First-principles data

According to r2SCAN+rVV10, TiN(001) on Sn-ended SrSnO3(010) (orthorhombic perovskite structure) has an equilibrium interface separation deq of 2.11 angstrom.

At the r2SCAN+rVV10 level, a Ru(0001)/α-MoB-type WB(110) stack shows an equilibrium interface separation deq of 1.71 angstrom.